YRu2CP (Cmcm, No. 63), (100)-oriented surface, 5.6 Å film / r²SCAN+SOC / average DOS within approximately ±0.2 eV of the Fermi level 0.659 states/eV per atom
CoCrP2 (P21/m), Fe substituting for Co, 25% Fe / r²SCAN+rVV10 / average DOS within approximately ±0.4 eV of the Fermi level 0.677 states/eV per atom
MgSnGe2O6 (R3, No. 146), two-dimensional (2D) nanosheet, 2 layers / r²SCAN+SOC (remark: doubtful) / VBM depth below vacuum 6.19 eV
Rh2Cu2Zn3 (R-3m, No. 166), (0001)-oriented surface, 12.0 Å film / DFT-HSE06 / average DOS within approximately ±0.2 eV of the Fermi level 0.386 states/eV per atom
stillwellite-type BaBAsO5, neutral point defect V(O) (next to 1 As), 24-atom cell / DSH / theoretical max. energy gap near EF 7.572 eV / theoretical energy separation between the highest filled and lowest empty states 7.572 eV
Ni3AgCu2Sn2 (Pm, No. 6) / DFT-HSE06 / average DOS within approximately ±0.4 eV of the Fermi level 0.324 states/eV per atom
RuPt12Pd3 (P4/mmm) / DFT-r2SCAN / average DOS within approximately ±0.4 eV of the Fermi level 1.427 states/eV per atom
Mg2Y3 (P4/mmm, No. 123) / DFT-HSE06 / theoretical energy gap 0.00 eV
Mg2FeTaO6 (R3, No. 146), neutral point defect V(Ta), 40-atom cell, from the pure elements / DFT-PBEsol (remark: not the ground state) / formation energy 10.32 eV
Mn3FeP2 (Pm, No. 6) / r²SCAN+rVV10 (remark: doubtful) / maximum atom-resolved spin moment 3.610 Bohr magnetons
Sr2FeAuO6 (R-3), (11-20) surface, 11.2 Å film / DFT-HSE06 (remark: not the ground state) / VBM depth below vacuum 6.81 eV
Ru2IrO6 (P-3m1) / DFT-PBEsol / volume per atom 9.3 Å^3/atom